First-principles data

HfSnSeS3, sheet, -0.8% uniaxial strain in its plane, at right angles to a shortest lattice vector
functional: revPBE
valence band maximum below the vacuum level: 6.3 eV